DFT results

1. SiH₃N(CH₃)₂/Mo(110): rev-vdW-DF2 (remark: this method missed its lab check on binding energies; some starts fell apart, so it may be short-lived) adsorption Gibbs free energy ΔG_ads(T, p) at T = 200 °C and p = 10 Pa, harmonic approximation -1.58 eV, adsorption Gibbs free energy ΔG_ads(T, p) at T = 300 °C and p = 10 Pa, harmonic approximation -1.28 eV, adsorption Gibbs free energy ΔG_ads(T, p) at T = 400 °C and p = 10 Pa, harmonic approximation -0.98 eV